Sr2GdO4 (No. 55), (010) face, 15.1-Å-thick slab
functional: HSEsol
maximum atom-resolved spin moment: 6.819 Bohr magnetons

LaAu10Ag2 (No. 2), neutral H_i, 26-atom cell, chemical potentials of the pure elements
functional: vdW-DF2
remark: doubtful: it includes the strain energy of another functional's geometry
formation enthalpy: 1.39 eV

Mg3Rh3Ge (R-3m), neutral Ge vacancy, 28-atom cell
functional: vdW-DF-cx
density of states N(E) averaged over approximately E_F ± 0.4 eV: 0.302 states/eV per atom

Mg3Au2Ag2 (No. 12), Zn_Mg (next to 2 Ag, 6 Au and 6 Mg), substituted fraction x = 1/12
functional: DFT-LDA
remark: doubtful: it includes the strain energy of another functional's geometry
ΔE_sub: 0.60 eV

AgCu6 (No. 71), (010) face, 7.0-Å-thick slab
functional: HSE06 hybrid DFT
remark: doubtful
density of states N(E) averaged over approximately E_F ± 0.2 eV: 0.246 states/eV per atom

Zr2Pd9Ge (P4/mmm), Nb substituting for Zr, 1 in 4
functional: HSE06 hybrid DFT
remark: doubtful: the average over energy may be far from the value at the Fermi level itself, and can even change the other way
density of states N(E) averaged over approximately E_F ± 0.4 eV: 0.275 states/eV per atom

HfTa3Nb2N6 (P3m1), neutral Nb vacancy (site 1 of 2), 48-atom cell
functional: r2SCAN meta-GGA
average nearest-neighbor outward relaxation at the defect site: 0.042 Å
maximum atomic displacement in the host lattice: 0.087 Å

Mg4Rh2PtAu (No. 166)
functional: r²SCAN+SOC
remark: doubtful: it includes the strain energy of another functional's geometry
ΔE_f: -0.66 eV/atom

cobalt, (0001) slab, thickness ≈ 10 Å, Ir substituted for the outermost Co
functional: MS1
net spin moment: 1.14 μB per atom

Ti3Ni2Au3 (No. 189), Hf_Ti, substituted fraction x = 1/9
functional: TASK
remark: doubtful: the average over energy may be far from the value at the Fermi level itself, and can even change the other way
density of states N(E) averaged over approximately E_F ± 0.4 eV: 0.672 states/eV per atom

SnTaO3 (No. 5)
functional: DFT (PBEsol)
polycrystalline shear modulus in the Voigt-Reuss-Hill approximation: 32.84 GPa
E_Hill: 84.38 GPa
Poisson's ratio (Voigt–Reuss–Hill average): 0.285
polycrystalline P-wave velocity: 3.973 km s⁻¹
shear sound speed (polycrystalline): 2.180 km s⁻¹
elastic Debye temperature θ_D: 283.0 K

Cd2Zn2S3Se (No. 38)
functional: r²SCAN+rVV10
calculated largest gap near E_F: 1.519 eV
calculated energy of the lowest unoccupied state relative to the highest occupied state: 1.519 eV

Hf2WTiC4 (No. 160)
functional: DFT (PBEsol)
atomic volume: 11.1 A^3/atom

PtNi4Cu4 (No. 139), (100) face, 15.2-Å-thick slab
functional: DFT-LDA
WF: 4.42 eV

TiNbV (No. 129), (110) face, 4.5-Å-thick slab
functional: PET-OMat-S (machine-learned potential)
γ_surf: 1.86 J/m2

orthorhombic PdSn, (110) face, 5.0-Å-thick slab
functional: r2SCAN meta-GGA
remark: doubtful
density of states N(E) averaged over approximately E_F ± 0.2 eV: 0.313 states/eV per atom